Calculated properties

At the rVV10 level, WMoSTe₃ [P3m1] (+2% uniaxial strain along [1-100], other dimensions held) (remark: without LO-TO splitting) shows a highest Γ-point phonon frequency of 354 1/cm.

At the r²SCAN+D3(BJ) level, Sn₄S₅Se₃ [Cm] (Cm order with 46% unlike pairs) (remark: doubtful: it includes the strain energy of another functional's geometry) shows a formation enthalpy of -0.53 eV/atom.